crystal	symmetry	system	lab value	functional	mean electron mass [electron masses]
SiO2	C2/c	-1.6% biaxial strain in the (010) plane	SiO2 (amorphous): electron mass 0.5 m_e (film, tunnelling effective mass, thermally grown thin oxide, Fowler-Nordheim tunnelling)	PBEsol	0.53